Calculated properties

Q: What does rev-vdW-DF2 give for the CNH adsorbate on W(110)?
A: The shortest bond from adsorbate C to surface W is 2.01 Å, the shortest bond from adsorbate N to surface W is 2.20 Å, the C-N bond length within the adsorbate is 1.40 Å and the N-H bond length within the adsorbate is 1.03 Å.